DFT results

Compound  Space group  Theory  Result
cubic iron(II) molybdate  F-43m  the learned potential PET-OMATPES, at its own relaxed structure and not DFT's  MLIP equilibrium volume V_0 25.30 Å^3/atom; ΔE_f (MLIP-only relaxation) -1.806 eV per atom; E_hull (ML potential only, no DFT relaxation) 93 meV/atom
La2Pt4InPb  P-3m1  r2SCAN  magnetic moment per atom 0.00 Bohr magnetons per atom
trigonal SrEuSe2  P-3m1  r2SCAN  atomic volume 30.4 Å^3/atom
monoclinic Ag3FeCl6  P21/c  r²SCAN+U+rVV10  magnetic moment per atom 0.00 Bohr magnetons per atom